Calculated properties

[r2SCAN+U] cesium sodium manganese chloride Cs2NaMnCl6 (space group I4/mmm): largest atomic moment = 3.80 μB, magnetisation = 0.17 T, lead of parallel spins over the best other order = 5 meV per magnetic atom
[DFT (r2SCAN)] Ca2PbIrO6 (space group P21/c): largest atomic moment = 0.49 μB, magnetisation = 0.00 T, lead of parallel spins over the best other order = -9 meV per magnetic atom